According to SevenNet-0 (machine-learned potential), PtPdNi2 (I4/mmm) has a softest optical mode frequency at q = 0 (negative if unstable) of 108.4 cm^-1.
At the PET-MAD-S 1.6+D3(BJ) (machine-learned potential) level, half-Heusler yttrium platinum bismuthide ([111] axis strained uniaxially by +1%) shows a softest optical mode frequency at q = 0 (negative if unstable) of 111.0 cm^-1.